{"compound": "tetragonal Cu2 Ge1 Sb2 Si1 Ti2", "space_group": "P-4m2", "method": "PET-OMat-S (machine-learned potential)", "formation energy from the elements [eV/atom]": -0.3}
{"compound": "rhombohedral Ni3 Pd3 Pt2", "space_group": "R3m", "system": "pressurized to 12 GPa", "method": "DFT (r2SCAN)", "DOS near EF (about ±0.2 eV) [states/eV per atom]": 0.617, "spin polarisation in the vicinity of the Fermi level [%]": -34.67, "max. atomic spin moment ms [Bohr magnetons]": 1.037}
{"compound": "La3Ga5SnO14", "space_group": "P321", "system": "-3% biaxial strain in the (0001) plane, other dimensions held", "method": "hybrid DFT (HSE06)", "theoretical VBM–CBM gap [eV]": 5.5, "observed": "unstrained La3Ga5SnO14 (langasite family, P321): band gap = 4.6 eV"}
{"compound": "tetragonal Mo8 Ni1", "space_group": "I4/mmm", "method": "r2SCAN+rVV10", "DOS near EF (about ±0.2 eV) [states/eV per atom]": 0.967}
{"compound": "monoclinic Cd1 Mn1 Te2", "space_group": "Cm", "method": "DFT (r2SCAN)", "magnetic moment [μB per atom]": 0.0}
{"compound": "trigonal Be1 Cd3 Mg2 Te6", "space_group": "P3m1", "method": "hybrid DFT (HSE06)", "cell volume per atom [Å^3/atom]": 33}
{"compound": "rhombohedral Fe3 Pt1 Si4", "space_group": "R3", "method": "DFT-LDA", "magnetic moment [μB per atom]": 0.2}
{"compound": "trigonal Ag1 Cu2 Ga4 Ir1", "space_group": "P3m1", "method": "SCAN", "theoretical VBM–CBM gap [eV]": 0.0}